Computed values

Calculations on the (001) face of tetragonal Sc$_{4}$Bi$_{2}$O (I4/mmm) with r2SCAN yield a work function of 2.9 eV.
Calculations on the (023) surface of Ti4GaN2 (Cmcm) with r2SCAN yield a work function of 3.6 eV.